Computed values

crystal & symmetry & case & functional & remark & result \\
\hline
LuNiGa & Pnma, #62 & r2SCAN structure, axes b < a < c & PBEsol & - & product ρλ of resistivity and mean free path (constant mean free path, along a) 12.3 ×10⁻¹⁶ Ω m²; product ρλ of resistivity and mean free path (constant mean free path, along b) 11.4 ×10⁻¹⁶ Ω m²; product ρλ of resistivity and mean free path (constant mean free path, along c) 23.0 ×10⁻¹⁶ Ω m²; product ρλ of resistivity and mean free path (constant mean free path, from the conductivity's mean over directions) 14.1 ×10⁻¹⁶ Ω m² \\
La3Cu4P4O2 & I4/mmm, #139 & r2SCAN structure & HSE06 & - & product ρλ of resistivity and mean free path (constant mean free path, along a) 25.9 ×10⁻¹⁶ Ω m²; product ρλ of resistivity and mean free path (constant mean free path, along c) 158 ×10⁻¹⁶ Ω m²; product ρλ of resistivity and mean free path (constant mean free path, from the conductivity's mean over directions) 36.0 ×10⁻¹⁶ Ω m² \\
Zr2Al & I4/mcm, #140 & r2SCAN structure & r2SCAN & - & product ρλ of resistivity and mean free path (constant mean free path, along a) 15.4 ×10⁻¹⁶ Ω m²; product ρλ of resistivity and mean free path (constant mean free path, along c) 9.67 ×10⁻¹⁶ Ω m²; product ρλ of resistivity and mean free path (constant mean free path, from the conductivity's mean over directions) 12.8 ×10⁻¹⁶ Ω m² \\
Heusler Ni2NbAl & - & - & RPBE & not checked against measurements; the lattice has imaginary phonons at 295 K in one or more functionals & product ρλ of resistivity and mean free path (constant mean free path) 13.0 ×10⁻¹⁶ Ω m² \\
ScCu4Sn & F-43m, #216 & r2SCAN structure & r2SCAN with spin–orbit coupling & the lattice has imaginary phonons at 295 K in one or more functionals & product ρλ of resistivity and mean free path (constant mean free path) 12.5 ×10⁻¹⁶ Ω m² \\
La2Ni2I & P-6m2, #187 & r2SCAN structure & PBEsol & without dispersion, so weakly bound layers or chains may lie too far apart & product ρλ of resistivity and mean free path (constant mean free path, along a) 17.5 ×10⁻¹⁶ Ω m²; product ρλ of resistivity and mean free path (constant mean free path, along c) 51.7 ×10⁻¹⁶ Ω m²; product ρλ of resistivity and mean free path (constant mean free path, from the conductivity's mean over directions) 22.4 ×10⁻¹⁶ Ω m² \\
LuRuB2 & Pnma, #62 & r2SCAN structure, axes b < a < c & PBEsol & - & product ρλ of resistivity and mean free path (constant mean free path, along a) 20.7 ×10⁻¹⁶ Ω m²; product ρλ of resistivity and mean free path (constant mean free path, along b) 19.6 ×10⁻¹⁶ Ω m²; product ρλ of resistivity and mean free path (constant mean free path, along c) 22.6 ×10⁻¹⁶ Ω m²; product ρλ of resistivity and mean free path (constant mean free path, from the conductivity's mean over directions) 20.9 ×10⁻¹⁶ Ω m² \\
LuRu3B2 & P6/mmm, #191 & r2SCAN structure & r2SCAN & - & product ρλ of resistivity and mean free path (constant mean free path, along a) 13.3 ×10⁻¹⁶ Ω m²; product ρλ of resistivity and mean free path (constant mean free path, along c) 8.41 ×10⁻¹⁶ Ω m²; product ρλ of resistivity and mean free path (constant mean free path, from the conductivity's mean over directions) 11.1 ×10⁻¹⁶ Ω m² \\
LaRh6Ge4 & P-6m2, #187 & r2SCAN structure & PBEsol & - & product ρλ of resistivity and mean free path (constant mean free path, along a) 25.5 ×10⁻¹⁶ Ω m²; product ρλ of resistivity and mean free path (constant mean free path, along c) 17.4 ×10⁻¹⁶ Ω m²; product ρλ of resistivity and mean free path (constant mean free path, from the conductivity's mean over directions) 22.1 ×10⁻¹⁶ Ω m² \\
C15 TaV2 & Fd-3m, #227 & r2SCAN structure & LAK & - & product ρλ of resistivity and mean free path (constant mean free path) 10.9 ×10⁻¹⁶ Ω m² \\
YRhB4 & Pbam, #55 & r2SCAN structure, axes c < a < b & HSE06 & - & product ρλ of resistivity and mean free path (constant mean free path, along a) 24.5 ×10⁻¹⁶ Ω m²; product ρλ of resistivity and mean free path (constant mean free path, along b) 22.2 ×10⁻¹⁶ Ω m²; product ρλ of resistivity and mean free path (constant mean free path, along c) 44.7 ×10⁻¹⁶ Ω m²; product ρλ of resistivity and mean free path (constant mean free path, from the conductivity's mean over directions) 27.7 ×10⁻¹⁶ Ω m² \\
Sr3Sn5 & Cmcm, #63 & r2SCAN structure, axes b < a < c & HSE06 & - & product ρλ of resistivity and mean free path (constant mean free path, along a) 47.0 ×10⁻¹⁶ Ω m²; product ρλ of resistivity and mean free path (constant mean free path, along b) 28.3 ×10⁻¹⁶ Ω m²; product ρλ of resistivity and mean free path (constant mean free path, along c) 28.4 ×10⁻¹⁶ Ω m²; product ρλ of resistivity and mean free path (constant mean free path, from the conductivity's mean over directions) 32.7 ×10⁻¹⁶ Ω m² \\